{"compound": "fluorinated m-ZrO2(-111) with 18.0 F/nm²", "system": "reaction Zr* + 4 F* + 4 HI(g) → Zr vacancy + ZrI4(g) + 4 HF(g) at a top Zr atom (originally bonded to 6 F; already out on the surface, 6.4 Å from its lattice site), in a rebuilt form of the surface, 1.33 nm² cell", "method": "ωB97M-V//r2SCAN+rVV10", "remark": "r2SCAN+rVV10 missed its lab check on which materials etch; the surface has many rebuilt forms, and lower ones may exist; the surface is metastable, as it has a lower form", "net reaction energy per atom removed [eV]": 3.92}
{"compound": "amorphous HfOF2", "system": "reaction Hf* + 4 F* + PMe3(g) → Hf vacancy + HfF4(PMe3)(g) at a top Hf atom (originally bonded to 6 F), 1.39 nm² cell", "method": "r2SCAN+rVV10", "remark": "not checked against measurements; one site of one small amorphous model", "net reaction energy per atom removed [eV]": 1.96}
{"compound": "solid CoO", "space_group": "Fm-3m", "system": "etch reaction CoO(s) + 2 HCl(g) + NH3(g) → CoCl2(NH3)(g) + H2O(g)", "method": "RPBE//r2SCAN+rVV10", "remark": "only r2SCAN+rVV10 has a lab check's verdict", "net reaction energy per atom removed [eV]": -1.38}
{"compound": "bulk NiCl2", "space_group": "R-3m", "system": "etch reaction NiCl2(s) + 2 NH3(g) → Ni(NH2)2(g) + 2 HCl(g)", "method": "HSE06-D3(BJ)//r2SCAN+rVV10", "remark": "only r2SCAN+rVV10 has a lab check's verdict; another spin state is close in energy", "net reaction energy per atom removed [eV]": 4.69}
{"compound": "solid ZrF4", "space_group": "C2/c", "system": "etch reaction ZrF4(s) + 2 NMe3(g) → ZrF4(NMe3)2(g)", "method": "ωB97M-V//r2SCAN+rVV10", "remark": "only r2SCAN+rVV10 has a lab check's verdict", "net reaction energy per atom removed [eV]": 0.41}
{"compound": "FeCl2 (10-14) surface", "system": "reaction Fe* + 2 Cl* + NH3(g) → Fe vacancy + FeCl2(NH3)(g) at a top Fe atom (originally bonded to 5 Cl), 1.50 nm² cell", "method": "RPBE//r2SCAN+rVV10", "remark": "not checked against measurements; includes a rearrangement of the surface; its electronic state is in doubt; the vacancy's form may be peculiar to r2SCAN+rVV10", "net reaction energy per atom removed [eV]": -0.73}
{"compound": "GaF3(01-12) at its fivefold site", "system": "reaction Ga* + 3 F* + 3 H2(g) → Ga vacancy + GaH3(g) + 3 HF(g) at a top Ga atom (originally bonded to 5 F), 2.01 nm² cell", "method": "ωB97M-V//r2SCAN+rVV10", "remark": "r2SCAN+rVV10 missed its lab check on which materials etch", "net reaction energy per atom removed [eV]": 6.20}
{"compound": "β-ZrF4 (-111) surface", "system": "reaction Zr* + 4 F* + 3 Si(CH3)3(OCH3)(g) → Zr vacancy + ZrF(OCH3)3(g) + 3 SiF(CH3)3(g) at a top Zr atom (originally bonded to 6 F), 1.80 nm² cell", "method": "HSE06-D3(BJ)//r2SCAN+rVV10", "remark": "r2SCAN+rVV10 missed its lab check on which materials etch", "net reaction energy per atom removed [eV]": 2.10}
{"compound": "ZnF2 (110) surface", "system": "reaction Zn* + 2 F* + 2 Hacnac(g) → Zn vacancy + Zn(acnac)2(g) + 2 HF(g) (acnac = 4-iminopent-2-en-2-olate) at a top Zn atom (originally bonded to 5 F), 1.65 nm² cell", "method": "r2SCAN+rVV10", "remark": "this method missed its lab check on which materials etch", "net reaction energy per atom removed [eV]": 3.06}
{"compound": "SnF4(001)", "system": "reaction Sn* + 4 F* + Hacnac(g) → Sn vacancy + SnF3(acnac)(g) + HF(g) (acnac = 4-iminopent-2-en-2-olate) at a top Sn atom (originally bonded to 6 F), 1.65 nm² cell", "method": "HSE06-D3(BJ)//r2SCAN+rVV10", "remark": "r2SCAN+rVV10 missed its lab check on which materials etch", "net reaction energy per atom removed [eV]": 3.36}
{"compound": "ScF3(100) at its sixfold site", "system": "reaction Sc* + 3 F* + HI(g) → Sc vacancy + ScF2I(g) + HF(g) at a top Sc atom (originally bonded to 6 F), 1.62 nm² cell", "method": "r2SCAN+rVV10", "remark": "this method missed its lab check on which materials etch; includes a rearrangement of the surface; the vacancy's form may be peculiar to r2SCAN+rVV10", "net reaction energy per atom removed [eV]": 4.73}
{"compound": "bulk LaCl3", "space_group": "P63/m", "system": "etch reaction LaCl3(s) + iPrOH(g) → LaCl2(OiPr)(g) + HCl(g)", "method": "HSE06-D3(BJ)//r2SCAN+rVV10", "remark": "only r2SCAN+rVV10 has a lab check's verdict", "net reaction energy per atom removed [eV]": 4.07}
{"compound": "sixfold-coordinated site on the α-AlF3 (01-12) surface", "system": "reaction Al* + 3 F* + SiCl4(g) → Al vacancy + AlF2Cl(g) + SiFCl3(g) at a top Al atom (originally bonded to 6 F), 1.92 nm² cell", "method": "r2SCAN+rVV10", "remark": "this method missed its lab check on which materials etch", "net reaction energy per atom removed [eV]": 5.43}
{"compound": "solid PbF2", "space_group": "Fm-3m", "system": "etch reaction PbF2(s) + HBr(g) → PbFBr(g) + HF(g)", "method": "RPBE//r2SCAN+rVV10", "remark": "only r2SCAN+rVV10 has a lab check's verdict", "net reaction energy per atom removed [eV]": 0.86}
{"compound": "fluorinated α-Al2O3(0001) with 10.2×10¹⁴ F/cm²", "system": "reaction Al* + 3 F* + 2 CH3COOH(g) → Al vacancy + AlF(CH3COO)2(g) + 2 HF(g) at a top Al atom (originally bonded to 3 F and 3 O), in a rebuilt form of the surface, 1.37 nm² cell", "method": "r2SCAN+rVV10", "remark": "this method missed its lab check on which materials etch; the surface has many rebuilt forms, and lower ones may exist", "net reaction energy per atom removed [eV]": 4.35}
{"compound": "Fe(110) slab with an adatom", "system": "reaction Fe* + Hhfac(g) → Fe(hfac)(g) + 0.5 H2(g) at the added Fe atom (originally bonded to 4 Fe), 1.44 nm² cell", "method": "RPBE//r2SCAN+rVV10", "remark": "not checked against measurements; another spin state is close in energy", "net reaction energy per atom removed [eV]": 1.76}
{"compound": "LiF(100)", "system": "reaction Li* + F* + Hdmae(g) → Li vacancy + Li(dmae)(g) + HF(g) (dmae = 2-dimethylaminoethoxide) at a top Li atom (originally bonded to 5 F), 1.18 nm² cell", "method": "HSE06-D3(BJ)//r2SCAN+rVV10", "remark": "r2SCAN+rVV10 missed its lab check on which materials etch", "net reaction energy per atom removed [eV]": 4.53}
{"compound": "solid Ga2O3", "space_group": "C2/m", "system": "etch reaction 1/2 Ga2O3(s) + 3 Hdmae(g) → Ga(dmae)3(g) + 1.5 H2O(g) (dmae = 2-dimethylaminoethoxide)", "method": "rev-vdW-DF2//r2SCAN+rVV10", "remark": "only r2SCAN+rVV10 has a lab check's verdict", "net reaction energy per atom removed [eV]": 0.30}
{"compound": "solid NiO", "space_group": "Fm-3m", "system": "etch reaction NiO(s) + 2 HCl(g) + CO(g) → NiCl2(CO)(g) + H2O(g)", "method": "ωB97M-V//r2SCAN+rVV10", "remark": "only r2SCAN+rVV10 has a lab check's verdict; another spin state is close in energy", "net reaction energy per atom removed [eV]": 0.69}
{"compound": "BaF2 (111) surface", "system": "reaction Ba* + 2 F* + 2 SiCl4(g) → Ba vacancy + BaCl2(g) + 2 SiFCl3(g) at a top Ba atom (originally bonded to 7 F), 1.48 nm² cell", "method": "RPBE//r2SCAN+rVV10", "remark": "r2SCAN+rVV10 missed its lab check on which materials etch", "net reaction energy per atom removed [eV]": 3.03}
{"compound": "MgF2(110)", "system": "reaction Mg* + 2 F* + 2 Si(CH3)3(OCH3)(g) → Mg vacancy + Mg(OCH3)2(g) + 2 SiF(CH3)3(g) at a top Mg atom (originally bonded to 5 F), 1.58 nm² cell", "method": "rev-vdW-DF2//r2SCAN+rVV10", "remark": "r2SCAN+rVV10 missed its lab check on which materials etch", "net reaction energy per atom removed [eV]": 5.77}
{"compound": "CuCl2 (001) surface", "system": "reaction Cu* + 2 Cl* + H2O(g) → Cu vacancy + CuCl(OH)(g) + HCl(g) at a top Cu atom (originally bonded to 4 Cl), 1.67 nm² cell", "method": "HSE06-D3(BJ)//r2SCAN+rVV10", "remark": "r2SCAN+rVV10 missed its lab check on which materials etch; a lower magnetic state may exist; its electronic state is in doubt", "net reaction energy per atom removed [eV]": 4.53}
{"compound": "solid MnCl2", "space_group": "R-3m", "system": "etch reaction MnCl2(s) + PF3(g) → MnCl2(PF3)(g)", "method": "rev-vdW-DF2//r2SCAN+rVV10", "remark": "only r2SCAN+rVV10 has a lab check's verdict", "net reaction energy per atom removed [eV]": 1.66}
{"compound": "solid NiF2", "space_group": "P42/mnm", "system": "etch reaction NiF2(s) + 2 H2(g) → NiH2(g) + 2 HF(g)", "method": "HSE06-D3(BJ)//r2SCAN+rVV10", "remark": "only r2SCAN+rVV10 has a lab check's verdict; another spin state is close in energy", "net reaction energy per atom removed [eV]": 4.90}